First-principles data

CaTaNb2O6 (Amm2) | MS2 (remark: doubtful) | DOS within ~0.2 eV of EF: 0.289 states/eV per atom